Calculated properties

## SnGeSSe [Pm], [010]–[100] shear strain: +1.5%
GW (G₀W₀@PBEsol) results
theoretical direct band gap: 1.256 eV

## As2SiWO8 [Pm], constrained to the Sb2SiWO8 lattice
PBE results
theoretical direct band gap: 2.048 eV

## B2Al2N3P [Pm]
HSE06@PBE results
theoretical direct band gap: 2.571 eV

## Al8Te2Se3S3 [P3m1]
PBE0 results
theoretical direct band gap: 2.693 eV

## SnGe2SiO8 [Pmmm]
HSE06@PBE results
theoretical direct band gap: 2.970 eV

## Pb2TiSnO6 [R3m]
r²SCAN results
theoretical direct band gap: 2.958 eV

## La2O3 [P-3m1], +1.2% isotropic strain within the (10-10) plane
HSE06@PBE results
theoretical direct band gap: 5.814 eV
experimental value: La2O3 (C-form, Ia-3): optical gap 5.6 eV (film, onset of strong absorption, UV absorption edge)

## YGaAl4N6 [Cm], +4.5% equibiaxial strain in (100), other strain components zero
PBEsol results
theoretical direct band gap: 2.239 eV

## Al2Te3 [P61], at 2 GPa
MS2 results
theoretical direct band gap: 1.639 eV
experimental value: Al2Te3 (hexagonal, P63mc) at ambient pressure: band gap 2.3 eV

## Mg3ScGaO6 [R3m], +1.5% shear strain between [1-100] and [0001]
PBE results
theoretical direct band gap: 2.680 eV

## ordered Si0.5Ge2.5N4 [Pm]
r²SCAN results
theoretical direct band gap: 3.006 eV

## ordered Sn0.75Si0.25C [P-43m]
GW (G₀W₀@PBE) results
theoretical direct band gap: 2.280 eV

## BAl2P2As [Imm2]
HSE06@PBE results
theoretical direct band gap: 2.108 eV

## AlTaO4 [Pc]
HSE06@PBE results
theoretical direct band gap: 5.260 eV

## ordered InSe0.75S0.25 [R3m]
r2SCAN+D3(BJ) results
theoretical direct band gap: 0.621 eV

## Sr2NCl [R-3m], -1.5% isotropic strain within the (0001) plane
WC results
theoretical direct band gap: 1.855 eV